[PET-OMat-S (machine-learned potential)] trigonal Cd1 S3 Zn2 (P3m1), +0.8% biaxial strain in the (0001) plane: E_strained − E_unstrained = 1.058 meV per atom, average in-plane stress (σ_xx + σ_yy)/2 (tensile > 0) = 0.929 GPa
[PET-OMat-S (machine-learned potential)] rhombohedral ordered Mg0.25Zn0.75O (R3m), +3% uniaxial strain along [1-100]: E_strained − E_unstrained = 4.366 meV per atom, uniaxial stress (tension positive) = 3.948 GPa
[GFN1-xTB (tight binding)] zinc-blende InP (F-43m), +2% biaxial strain in the (001) plane, other dimensions held: E_strained − E_unstrained = 9.273 meV per atom, average in-plane stress (σ_xx + σ_yy)/2 (tensile > 0) = 2.655 GPa
[CHGNet 0.3.0 (machine-learned potential)] spinel cadmium chromium selenide, +2% uniaxial strain along [111], other dimensions held: E_strained − E_unstrained = 2.339 meV per atom, uniaxial stress (tension positive) = 1.594 GPa
[SevenNet-l3i5 (machine-learned potential)] monoclinic Hf1 O8 Ti2 Zr1 (Pm), +1.6% biaxial strain in the (001) plane, other dimensions held: E_strained − E_unstrained = 7.611 meV per atom, average in-plane stress (σ_xx + σ_yy)/2 (tensile > 0) = 3.824 GPa
[PET-OMat-S (machine-learned potential)] monoclinic Mg1 O3 Zn2 (C2/m), +1.6% uniaxial strain along [100]: E_strained − E_unstrained = 1.466 meV per atom, uniaxial stress (tension positive) = 2.941 GPa
[r²SCAN] tetragonal Ba1 Hf2 O6 Sr1 (P4/mmm), +2.4% shear strain between [110] and [001]: E_strained − E_unstrained = 2.391 meV per atom, shear stress τ = 2.266 GPa
[HSEsol] tetragonal rutile tin dioxide, +2.4% biaxial strain in the (110) plane (remark: doubtful: it includes the strain energy of another functional's geometry): E_strained − E_unstrained = 41.73 meV per atom
[PET-OMat-S (machine-learned potential)] tetragonal Al1 In2 N5 Sc2 (I4mm), +1.6% uniaxial strain along [001]: E_strained − E_unstrained = 1.532 meV per atom, uniaxial stress (tension positive) = 2.552 GPa
[MACE-MPA-0 (machine-learned potential)] tetragonal Ba3 O9 Ta1 Ti2 (P4/mmm), -1% uniaxial strain along [110]: E_strained − E_unstrained = 1.037 meV per atom, uniaxial stress (tension positive) = -2.442 GPa
[PET-OMat-S (machine-learned potential)] monoclinic N3 Nb2 Ti1 (C2/m), -1.2% biaxial strain in the (001) plane: E_strained − E_unstrained = 3.398 meV per atom, average in-plane stress (σ_xx + σ_yy)/2 (tensile > 0) = -4.223 GPa
[GGA-PBEsol] monoclinic As2 Ga1 In2 P1 (Cm), +2% biaxial strain in the (001) plane, other dimensions held: E_strained − E_unstrained = 8.638 meV per atom, average in-plane stress (σ_xx + σ_yy)/2 (tensile > 0) = 2.617 GPa
[GGA-PBEsol] orthorhombic Cd1 I2 Mg3 N2 (Cmm2), +0.8% uniaxial strain along [010]: E_strained − E_unstrained = 0.443 meV per atom, uniaxial stress (tension positive) = 0.824 GPa
[SCAN] α-quartz silica (P3221), +0.8% biaxial strain in the (0001) plane (remark: doubtful: it includes the strain energy of another functional's geometry): E_strained − E_unstrained = -1.201 meV per atom
[PET-OMAD-S (machine-learned potential)] monoclinic ordered Ge0.5Si0.5O2 (P2/c), +2% biaxial strain in the (001) plane: E_strained − E_unstrained = 10.27 meV per atom, average in-plane stress (σ_xx + σ_yy)/2 (tensile > 0) = 9.344 GPa
[PET-OMAD-S (machine-learned potential)] rhombohedral Al1 As1 Bi1 Ga1 (R3m), +1% biaxial strain in the (11-20) plane, other dimensions held: E_strained − E_unstrained = 1.935 meV per atom, average in-plane stress (σ_xx + σ_yy)/2 (tensile > 0) = 1.105 GPa